Calculated properties

## Li4RuH6 [P4/mnc, no. 128]
hybrid DFT (HSE06) results
calculated least direct gap: 3.97 eV

## Zn9B2N8 [P213, no. 198]
DD-r2SCANH with spin-orbit coupling results
excess of the least direct gap over the band gap by DD-r2SCANH: 0.00 eV